Calculated properties

Crystal; Space group; Case; Method; Remark; Result
O vacancy near the interface of HfO2/SiO2 on Si(001) (model 2); -; 1.0 Å into the amorphous SiO2 from interface 3, the second interface of SiO2 with HfO2, at a site bonded to 2 Si, Fermi level at the VBM of Si, against O2 molecules; HISS; "one site in one model; not converged with the cell's size; not checked against measurements"; formation energy (q = +2) 6.11 eV
(0001) surface of β-Si₃N₄ terminated by F (6.0 nm⁻²) and NH (6.0 nm⁻²); -; etch step (*N)2(*NH)SiF + HCl(g) → (*N)(*NH)SiClF + *NH (HCl breaking the Si-N back bond (to *N)), A_cell = 1.50 nm²; HSE06-D3(BJ)//r²SCAN+rVV10 with a ωB97M-V cluster correction; "r2SCAN+rVV10 missed its lab check on barriers; a higher saddle may lie on the way; the saddle covers only a later part of the step"; "intrinsic activation barrier (referenced to the adsorbed reactants) 1.72 eV; ΔE‡ measured from the separated reactants 1.46 eV; effective barrier (largest energy rise from an earlier to a later state along the pathway) 1.72 eV"
Ir substituting for one Mo atom at a depth of 0.6 Å in Si-terminated Mo₃Si(110); -; -; r²SCAN+rVV10 on rescaled rev-vdW-DF2 geometries; the same calculation in rev-vdW-DF2 missed its lab check on pure metals; "substitutional formation energy E_form (Ir supplied by solid iridium, Mo removed to solid molybdenum) -0.06 eV; segregation energy E_seg with respect to the same type of site at a depth of 4.1 Å (negative if this site is favoured) -0.79 eV"
monoclinic ZrO2; P21/c; Nb on Zr's site, charge 0, spin 1/2, about C1 symmetry, nucleus: O with 1 Nb at 2.05 Å and 2 Zr at 2.05 to 2.17 Å, 2.05 Å from the atom with the most spin; DD-PBE0 on HSE06 geometries; -; "isotropic ¹⁷O HFCC 2.43 MHz; A_dip(¹⁷O) (A∥ = A_iso + 2A_dip) -3.46 MHz; CQ(¹⁷O) -1.35 MHz; Voronoi spin population of the atom 0.029 electrons"
SiH₃Cl* → SiH₃* + Cl* step on Si-terminated TaSi₂(101̄2) at a CH₃ precoverage of 7.9 nm⁻²; -; slab cell with a surface area of 1.53 nm²; harmonic transition-state theory on RPBE//rev-vdW-DF2; "the surface itself rearranges; an adsorbed state may be short-lived; it may split as it lands; the layer has a lower arrangement that the search missed; the barrier may be far too high, as the path may not begin at the reactant's lowest pose; the saddle has no imaginary mode on a rigid slab; further bonds break past the saddle; the reactant is unbound in this method, so this means little"; "200 °C forward rate constant, log10(k/s⁻¹) 1.7; 300 °C forward rate constant, log10(k/s⁻¹) 3.6; 400 °C forward rate constant, log10(k/s⁻¹) 4.9"
Ru/o-HfO₂/Ru stack in short circuit ((111)-oriented Pca2_1 film, (0001)-oriented metal); -; 6 cation planes thick, hcp Ru strained to fit the film, abrupt single-domain model, polarization counted from cubic fluorite, with 1/2 O removed for each outermost cation at its top interface, polarized away from the top interface, planes counted from the interface that the polarization points away from; r²SCAN+rVV10; not checked against measurements; "mean QTAIM charge of the cations in cation plane 1 2.39 e; mean QTAIM charge of the cations in cation plane 2 2.66 e; mean QTAIM charge of the cations in cation plane 3 2.66 e; mean QTAIM charge of the cations in cation plane 4 2.66 e; mean QTAIM charge of the cations in cation plane 5 2.66 e; mean QTAIM charge of the cations in cation plane 6 2.51 e"
reaction MoCp2Cl2* → MoCp2Cl* + Cl* on Mo(110) precovered with 9.1 NH per nm²; -; slab cell with a surface area of 1.75 nm²; harmonic transition-state theory on r²SCAN+rVV10//rev-vdW-DF2; "the same calculation in rev-vdW-DF2 missed its lab check on clean surfaces' barriers; the layer rearranges into a higher form than its reference, and a lower one may exist; an adsorbed state may be short-lived; the layer has a lower arrangement that the search missed; may be too fast, as any rise to the separated fragments isn't counted"; "200 °C forward rate constant, log10(k/s⁻¹) 12.5; 300 °C forward rate constant, log10(k/s⁻¹) 12.6; 400 °C forward rate constant, log10(k/s⁻¹) 12.7"
MgO (magnesium oxide); -; Fe_Mg, spin magnetic moments of 4 and 3 μB in charge states 0 and -1, respectively; DD-r²SCAN; such barriers missed their lab check, and real ones can be far lower; "classical e⁻ capture barrier (CCD curve crossing, q_initial = 0) 0.00 eV; non-radiative electron-capture barrier by Marcus theory, starting from charge state 0 0.00 eV"
H-Si(111) surface with each top Si atom singly terminated; -; etch step (*Si)GeH2Cl + H(g) → *Si• + GeH3Cl(g) (H• breaking the last Ge-Si back bond, from the Ge side), A_cell = 1.15 nm²; HSE06-D3(BJ)//r²SCAN+rVV10 with a ωB97M-V cluster correction; "r2SCAN+rVV10 missed its lab check on barriers; for an etchant aimed at that atom, though a free one may go elsewhere; no saddle was found; semilocal DFT tends to lower or remove radicals' barriers"; ΔE_overall (maximum of later-state minus earlier-state energy, incl. desorption) 0.29 eV
3C-silicon carbide; No. 216; C_Si–B_Si pair, 3C polytype, charge 0, Cs symmetry, local vibrational mode: the 3rd highest of 6, mostly of atoms other than the defect's C and B, in a phonon gap; PBEsol at r²SCAN's lattice; its lab check passed, but had no case like this; harmonic wavenumber ν̃ 699 cm⁻¹
gas-phase oxidative addition Cu(hfac) + CH3CH2I → Cu(C2H5)(hfac)I; -; hfac: hexafluoroacetylacetonate; transition-state theory with Eckart tunneling on PBE0-D3(BJ)//ωB97X-D3(BJ); "the same calculation in ωB97M-V missed its lab check on rates; overstated, as the saddle lies below the reactants; may be far slower at low pressure; backside and radical paths weren't searched"; "log₁₀ of the rate coefficient in cm³ molecule⁻¹ s⁻¹ at 100 °C in the high-pressure limit -9.7; log₁₀ of the rate coefficient in cm³ molecule⁻¹ s⁻¹ at 200 °C in the high-pressure limit -10.3; log₁₀ of the rate coefficient in cm³ molecule⁻¹ s⁻¹ at 300 °C in the high-pressure limit -11.1; log₁₀ of the rate coefficient in cm³ molecule⁻¹ s⁻¹ at 400 °C in the high-pressure limit -11.7"
second transition state in the aqueous oxidation of the Si-Si bond of SiH(SiH3)F-SiH3 (a cluster model of silicon) by H2O2 with NH3; -; "3 further explicit waters, etchant at 1 mol/L, its parts already together, multistep oxidation; at this point: Si-O forms, Si-Si breaks, O-O breaks and 2 H transfers"; ωB97M-V/SMD//B3LYP-D4; -; "bond order (Wiberg) of the Si–Si linkage to the departing fragment 0.69; IAO charge on the central Si atom 0.93 e; IAO charge q(Si) of the leaving atom 0.26 e"
GaN (gallium nitride); -; Sc_Ga–Li_Ga pair, charge -1, spin 1/2, about C1 symmetry, nucleus: Ga with 4 N at 1.94 to 1.95 Å, 3.51 Å from the atom with the most spin; PBEsol on HSE06 geometries; the isotropic part lacks core polarization; "isotropic hyperfine parameter a(⁶⁹Ga) -13.0 MHz; dipolar hyperfine coupling T(⁶⁹Ga) (A∥ = A_iso + 2T) 0.49 MHz"
ordered Hf₀.₅Zr₀.₅O₂; No. 7; Vac_Hf, total magnetization (μB): 0 for q = -2, 1 for q = -3, metastable minimum for q = -3; DD-r²SCAN; "a lower electronic state was found; one charge is never the lowest (negative U); one vibration describes it poorly; such values missed their lab check"; "Huang–Rhys factor S for relaxation in charge state -2 from the geometry of charge state -3 34; effective phonon energy ħΩ in charge state -2, along the -2/-3 configuration coordinate 87 meV; effective phonon energy ħΩ in charge state -3, along the -2/-3 configuration coordinate 50 meV"
bulk InSb (F-43m) in which 6.25% of the antimony sites are occupied by tellurium (impurity density 9.0×10²⁰ cm⁻³); -; regular array of uncharged dopant atoms, r2SCAN+rVV10-optimized cell of the undoped host, spin-orbit effects omitted; DFT-r2SCAN; "not checked against measurements; the sampled k-points may miss some valleys"; penetration of the Fermi level into the conduction band 1.088 eV
freestanding (101)-oriented rutile SnO₂ (P42/mnm) film 3 cation layers thick; -; pristine surface; r²SCAN+rVV10; "not checked against measurements; the k-mesh can miss a band edge"; "VBM depth below the mean vacuum level of the two faces 7.49 eV; χ (mean of both faces) 6.19 eV; calculated bandgap (counting any surface states) 1.29 eV"